According to a calculation of effective masses (r2SCAN on HSE06's structure, without spin-orbit coupling), monoclinic lithium cadmium oxide (Li5CdO3) (P2/c) has a mean mass of the heavier carrier in r2SCAN of 1.14 mₑ.

According to a calculation of effective masses (r2SCAN on HSE06's structure, without spin-orbit coupling), orthorhombic potassium copper zirconium selenide (KCuZrSe3) (Cmmm) has a mean mass of the heavier carrier in r2SCAN of 0.53 mₑ.

According to a calculation of effective masses (r2SCAN on HSE06's structure, without spin-orbit coupling), orthorhombic Rb4ZnSbCl3 (Pmn2_1) has a mean mass of the heavier carrier in r2SCAN of 0.29 mₑ.

At the a calculation of effective masses (r2SCAN on HSE06's structure, without spin-orbit coupling) level, monoclinic Al2GeSiS2 (P2_1/m) shows a mean mass of the heavier carrier in r2SCAN of 0.69 mₑ.